Q: What does HSE06+D3 give for Ga3AlN4 [No. 6]?
A: The calculated electronic band gap is 3.9 eV.
In experiments on Al0.25Ga0.75N (alloy), the optical gap is 4.2 eV (film, nanostructure, 10 K, approximate absorption edge, waveguide layer in GaN quantum dot heterostructure, photoluminescence excitation).

Q: What does r2SCAN (on a learned potential's structures, which DFT didn't relax again where its forces were small, with any size correction from that potential's own relaxations) give for DyNbO4 [I41/a]?
A: The 3D migration barrier of interstitial H is 0.397 eV.

Q: What does band alignment in G0W0 (on r2SCAN's bands) give for the Hg3(BO3)2(11-20) surface [No. 167] (atoms: as cut)?
A: The E_vac − E_VBM at the G0W0 level is 7.08 eV and the G0W0 electron affinity is 2.47 eV.

Q: What does r²SCAN give for Ti4Fe4Si7 [No. 139]?
A: The net magnetic moment μ is 0.0 Bohr magnetons per atom.